Crystal; Space group; System; Method; Remark; Minimum Co–Co nearest-neighbor distance [angstrom]; d_min(Co–Si) [angstrom]; Minimum Si–Si nearest-neighbor distance [angstrom]
cubic CoSi2; Fm-3m, #225; Co lattice sites left vacant at random, concentration 36% on the cobalt sublattice, 12.1 per 100 sites overall; DFT (PBEsol); -; 3.46; 2.23; 2.33
cubic CoSi; P213, #198; site-exchange disorder, long-range order parameter 0.50, where 1 is ordered and 0 random, begun with parallel moments; DFT (PBEsol); "the lattice partly rebuilt itself on relaxing; a cell changed shape, which a film might not allow; not fully relaxed"; 2.29; 2.12; 2.32